[RPBE] As_2O≡Ga• centre near the interface of Al2O3 on cation-terminated In0.5Ga0.5As(001), 0.5 Å into the In0.5Ga0.5As from interface 1, the upper cation-terminated (001) face of In0.5Ga0.5As against Al2O3, total charge 0, reaction: among the atoms of Ga• + NH3, a step that breaks N-H and forms Ga-H and Al-O (remark: one path at one site in one model; not checked against measurements): energy of the initial state with respect to the neutral dangling bond plus free NH3 = 0.34 eV
[LC-ωPBE] Ge dangling bond back-bonded to three Ge atoms near the GeO2/Ge(001) interface, 1.5 Å into the Ge from interface 2, total charge 0, reaction: Ge• + NH3 → Ge-NH2 + H (remark: one path at one site in one model; the bonds that change differ from those named; the released atom ends up bonded, not free; an end point may not be fully relaxed; may include a change elsewhere in the stack; not checked against measurements): energy of the initial state with respect to the neutral dangling bond plus free NH3 = 0.35 eV, energy at the top of the minimum-energy path relative to the unreacted neutral dangling bond and isolated NH3 = 1.29 eV, relative energy of the final state (zero: separated neutral dangling bond and NH3 gas molecule) = -0.23 eV